Task: estimate the r2SCAN+D3(BJ)+SOC result for phosphorus-site selenium in rhombohedral La8SbP3Te4 [No. 166] (1 in every 6 substituted) (remark: doubtful: it includes the strain energy of another functional's geometry).
Answer: substitution energy -0.75 eV

Task: estimate the HSE06+D3(BJ) result for antimony-site sulfur in monoclinic SbAsTe3 [No. 12] (1 in every 6 substituted) (remark: doubtful: it includes the strain energy of another functional's geometry).
Answer: substitution energy 1.50 eV

Q: What does rev-vdW-DF2 give for zirconium-site ruthenium in monoclinic ZrSe3 [No. 11] (1 in every 8 substituted) (remark: doubtful: it includes the strain energy of another functional's geometry)?
A: The substitution energy is 4.81 eV.

Task: estimate the HSE06 result for indium-site bismuth in monoclinic Sc3In2Te6 [No. 12] (1 in every 6 substituted) (remark: doubtful: it includes the strain energy of another functional's geometry).
Answer: substitution energy 0.51 eV

Q: What does r2SCAN+rVV10 give for aluminum-site zinc (site 3 of 4) in monoclinic Ru5Rh2Al7 [No. 10] (1 in every 14 substituted)?
A: The substitution energy is 1.72 eV.

Task: estimate the PBEsol result for zinc-site mercury in triclinic BaZnP2O7 [No. 2] (1 in every 4 substituted) (remark: doubtful: the cell isn't fully relaxed).
Answer: substitution energy 2.65 eV

Task: estimate the HSE06 result for tellurium-site sulfur (next to 4 Hg) in monoclinic Hg3ZnSe2Te2 [No. 6] (1 in every 8 substituted) (remark: doubtful: it includes the strain energy of another functional's geometry).
Answer: substitution energy -0.14 eV

Q: What does r2SCAN+rVV10 give for Ir substituting for Si in 1T-SiTe2 [P-3m1] (1 in 9) (remark: doubtful: two programs disagree under rev-vdW-DF2)?
A: The substitution energy is -1.77 eV.

Task: estimate the HSE06 result for nitrogen-site phosphorus in cubic AgBC4N4 [No. 215] (1 in every 16 substituted).
Answer: substitution energy 1.62 eV

Task: estimate the MS1 result for carbon-site germanium (site 3 of 3) in rhombohedral Ti8C5 [No. 166] (1 in every 10 substituted) (remark: doubtful: it includes the strain energy of another functional's geometry).
Answer: substitution energy 3.85 eV

Q: What does PBEsol give for nitrogen-site phosphorus in cubic Co4N [No. 221] (1 in every 8 substituted)?
A: The substitution energy is 0.73 eV.

Task: estimate the rVV10 result for nickel-site platinum in tetragonal NiGe [No. 129] (1 in every 16 substituted) (remark: doubtful: it includes the strain energy of another functional's geometry).
Answer: substitution energy -0.18 eV

Task: estimate the r2SCAN result for silicon-site germanium (4-fold site) in tetragonal La2Au4GaSi3 [No. 115] (1 in every 12 substituted).
Answer: substitution energy -0.04 eV

Task: estimate the HSE06 result for Hf substituting for W in ZrNbW4 [F-43m] (1 in 16).
Answer: substitution energy 0.49 eV

Task: estimate the MACE-MPA-0 (machine-learned potential) result for antimony-site silicon (site 1 of 3) in monoclinic Ga7P4Sb3 [No. 8] (1 in every 9 substituted).
Answer: substitution energy 0.20 eV

Q: What does SevenNet-0+D3(BJ) (machine-learned potential) give for zinc-site mercury (site 1 of 2) in tetragonal CdZn4O5 [No. 119] (1 in every 20 substituted)?
A: The substitution energy is 2.61 eV.

Q: What does LDA give for copper-site rhodium in anti-ReO3 Cu3N (1 in every 24 substituted) (remark: doubtful: it includes the strain energy of another functional's geometry)?
A: The substitution energy is 1.14 eV.

Task: estimate the optB88-vdW result for arsenic-site tungsten in tetragonal TaAs [No. 109] (1 in every 18 substituted) (remark: doubtful: it includes the strain energy of another functional's geometry).
Answer: substitution energy 3.96 eV

Task: estimate the LDA result for Sn substituting for Sb (6-fold site) in a sheet of Bi2Sb2S3Se3 (1 in 12) (remark: doubtful: it includes the strain energy of another functional's geometry).
Answer: substitution energy -0.07 eV

Task: estimate the PET-OMat-S (machine-learned potential) result for titanium-site tantalum (next to 2 Al and 10 Ti) in tetragonal Ti8Al [No. 139] (1 in every 24 substituted).
Answer: substitution energy 0.15 eV

Q: What does SCAN+rVV10 give for Pd substituting for Ir in Nb2Ir2GaBi [Fdd2] (1 in 8) (remark: doubtful: it includes the strain energy of another functional's geometry)?
A: The substitution energy is 1.42 eV.

Q: What does LDA give for bismuth-site iridium in rhombohedral Bi2Se3 [No. 166] (1 in every 14 substituted) (remark: doubtful: it includes the strain energy of another functional's geometry)?
A: The substitution energy is 1.13 eV.

Q: What does HSE06 give for platinum-site gallium in rhombohedral Sc4PtAu2Zn [No. 166] (1 in every 4 substituted) (remark: doubtful: it includes the strain energy of another functional's geometry)?
A: The substitution energy is 1.56 eV.

Task: estimate the PET-OMat-S (machine-learned potential) result for Rh substituting for Co in CaCo2In9 [P6/mmm] (1 in 6).
Answer: substitution energy -1.12 eV

Task: estimate the AM05 result for niobium-site hafnium (next to 2 Cu and 12 Nb) in tetragonal Nb3Cu2 [No. 139] (1 in every 15 substituted) (remark: doubtful: it includes the strain energy of another functional's geometry).
Answer: substitution energy 0.48 eV

Task: estimate the PET-OMAD-S (machine-learned potential) result for tin at a substitutional site in fcc Pt (1 in every 27 substituted).
Answer: substitution energy -1.42 eV

Task: estimate the r2SCAN result for Bi substituting for Cu in stannite Cu2CdSiTe4 [I-42m] (1 in 8) (remark: doubtful).
Answer: substitution energy 2.93 eV

Q: What does PBEsol+D3(BJ) give for Rb substituting for Ba in NiAs-type BaO [P63/mmc] (1 in 18) (remark: doubtful: it includes the strain energy of another functional's geometry)?
A: The substitution energy is 3.65 eV.

Task: estimate the r2SCAN+SOC result for copper-site germanium in trigonal Cu2Al3 [No. 164] (1 in every 12 substituted) (remark: doubtful).
Answer: substitution energy 2.02 eV

Q: What does PBEsol give for selenium-site antimony in monoclinic MgAgSe2O6 [No. 12] (1 in every 6 substituted)?
A: The substitution energy is 0.24 eV.

Q: What does vdW-DF-cx give for indium-site lead (11-fold site) in tetragonal ZrPtIn5 [No. 123] (1 in every 20 substituted) (remark: doubtful: it includes the strain energy of another functional's geometry)?
A: The substitution energy is 0.78 eV.

Q: What does AM05 give for Au substituting for Pd (12-fold site) in YPd5Si [P4/mmm] (1 in 20) (remark: doubtful: it includes the strain energy of another functional's geometry)?
A: The substitution energy is 0.30 eV.